formula, case, functional, remark, ΔΔE_ads vs. clean surface (positive = weaker binding) [eV]
(CH3)2NNH2 adsorbed on Ru(0001) precovered with 0.6 cymene per nm², "1.59 nm² cell, cymene: p-cymene", r2SCAN+rVV10//rev-vdW-DF2, the same calculation in rev-vdW-DF2 missed its lab check on clean surfaces; the clean surface's cell may differ in width, 0.31
WOF4 on Si-terminated tetragonal WSi2(112) with 18.5 preadsorbed W atoms per nm², cell cross-section 1.24 nm^2, r2SCAN+rVV10//rev-vdW-DF2, the same calculation in rev-vdW-DF2 missed its lab check on clean surfaces; an adsorbed state may be short-lived; it may split as it lands; the layer is metastable; it binds differently on the clean surface, -5.74
Ir(CH2CHCH2)3 adsorbed on Ir(111) precovered with 7.4 O per nm², 1.61 nm² cell, RPBE//rev-vdW-DF2, the same calculation in rev-vdW-DF2 missed its lab check on clean surfaces; it binds differently on the clean surface, 0.10
SiH2Cl2 adsorbed on Si-terminated IrSi(011) (axes b < a < c) precovered with 4.4 PF3 per nm², 1.57 nm² cell, rev-vdW-DF2, this method missed its lab check on clean surfaces; an adsorbed state may be short-lived, 0.13
Si2H6 on EtCp-precovered (1.9 nm⁻²) Ni/Si-terminated NiSi(111), cell cross-section 1.54 nm^2, optB88-vdW//rev-vdW-DF2, the same calculation in rev-vdW-DF2 missed its lab check on clean surfaces; an adsorbed state may be short-lived; the clean surface's cell may differ in width; it binds differently on the clean surface, -0.29
SiH2Cl2 adsorbed on the Si-terminated Mo3Si(110) surface pre-covered by 14.8 F nm⁻², cell cross-section 1.35 nm^2, RPBE//rev-vdW-DF2, the same calculation in rev-vdW-DF2 missed its lab check on clean surfaces; the surface itself rearranges; the layer rearranges into a lower form than its reference; it may split as it lands; an adsorbed state may be short-lived; may include a further rebuilding of the surface; it binds differently on the clean surface, 0.88
H2O on acac-precovered Rh(211) (1.7 acac/nm²), "1.78 nm² cell, acac: acetylacetonate", rev-vdW-DF2, this method missed its lab check on clean surfaces; the clean surface's cell may differ in width, -0.23
Mo(acac)3 on the Al-covered Mo(110) surface (Al coverage 14.3 nm⁻²), "1.75 nm² cell, acac: acetylacetonate", r2SCAN+rVV10//rev-vdW-DF2, the same calculation in rev-vdW-DF2 missed its lab check on clean surfaces; it binds differently on the clean surface, 6.64
SiCl4 adsorbed on Si-terminated CoSi2(111) precovered with 3.4 acac per nm², "1.49 nm² cell, acac: acetylacetonate", optB88-vdW//rev-vdW-DF2, the same calculation in rev-vdW-DF2 missed its lab check on clean surfaces; the surface itself rearranges; the layer rearranges into a lower form than its reference; the layer has a lower arrangement that the search missed; the clean surface's cell may differ in width, 0.01
RuCl2(CO)3 adsorbed on the Al-terminated RuAl(100) surface pre-covered by 3.7 Cl nm⁻², cell cross-section 1.07 nm^2, optB88-vdW//rev-vdW-DF2, the same calculation in rev-vdW-DF2 missed its lab check on clean surfaces; an adsorbed state may be short-lived; it may split as it lands; the search may have missed a lower arrangement of the layer, 0.33
"AlH(CH3)2 adsorbed on (110)-oriented, Al/Ir-terminated IrAl after prior adsorption of 2.9 CH2CHCH2 per nm²", cell cross-section 1.02 nm^2, r2SCAN+rVV10//rev-vdW-DF2, the same calculation in rev-vdW-DF2 missed its lab check on clean surfaces; a bond is so stretched that an adsorbate may be little more than its pieces; it may split as it lands, -0.08
Si2H6 adsorbed on Si-terminated NbSi2(10-12) precovered with 13.7 Si per nm², 1.53 nm² cell, RPBE//rev-vdW-DF2, the same calculation in rev-vdW-DF2 missed its lab check on clean surfaces; an adsorbed state may be short-lived; it may split as it lands; the layer has a lower arrangement that the search missed; it binds differently on the clean surface, 0.41
HCl adsorbed on Ru/Si-terminated CsCl-type RuSi(110) precovered with 7.2 Cl per nm², 0.97 nm² cell, optB88-vdW//rev-vdW-DF2, the same calculation in rev-vdW-DF2 missed its lab check on clean surfaces; an adsorbed state may be short-lived; it binds differently on the clean surface, -0.14
CH3C(CH2)CH3 adsorbed on Al-terminated θ-CuAl2(001) precovered with 2.7 (Cp) per nm², cell cross-section 1.83 nm^2, r2SCAN+rVV10//rev-vdW-DF2, the same calculation in rev-vdW-DF2 missed its lab check on clean surfaces; the clean surface's cell may differ in width; it binds differently on the clean surface, 0.55
"adsorbed AlH(CH3)2 on Al3Sc(111) (mixed Al/Sc termination, I precoverage 5.2 nm⁻²)", cell cross-section 1.16 nm^2, optB88-vdW//rev-vdW-DF2, the same calculation in rev-vdW-DF2 missed its lab check on clean surfaces; an adsorbed state may be short-lived; it binds differently on the clean surface, 0.35
Si3H8 adsorbed on the Si-terminated TaSi2(10-12) surface pre-covered by 15.7 F nm⁻², cell cross-section 1.53 nm^2, RPBE//rev-vdW-DF2, the same calculation in rev-vdW-DF2 missed its lab check on clean surfaces; the surface itself rearranges; the layer rearranges into a lower form than its reference; an adsorbed state may be short-lived; it may split as it lands; the layer has a lower arrangement that the search missed; the search may have missed a lower arrangement of the layer; may include a further rebuilding of the surface; the clean surface was searched harder than the layer; it binds differently on the clean surface, 0.61